* Y6SiS5 (C2/m, No. 12): PET-OMat-S (machine-learned potential) isotropic shear modulus μ (Hill approximation) 44.24 GPa, isotropic Young's modulus in the Voigt–Reuss–Hill (VRH) scheme 113.0 GPa, Poisson's ratio (Voigt–Reuss–Hill average) 0.277
* La2Zn6Ge3 (P-62m, No. 189): hybrid DFT (HSE06) density of states N(E) averaged over approximately E_F ± 0.4 eV 0.119 states/eV per atom
* Sr2ZnAsBi (P-1, No. 2), point defect Ca_{Sr} (3-fold site), 1 of 12 replaced: N12-SX calculated maximum bandgap in the neighbourhood of the Fermi energy 0.544 eV, calculated E_LUMO − E_HOMO 0.544 eV
* PdAu2Al6 (Immm), (001) surface, 12.6 Å film: MS0 (remark: doubtful: it includes the strain energy of another functional's geometry) specific surface energy 1.3 J/m2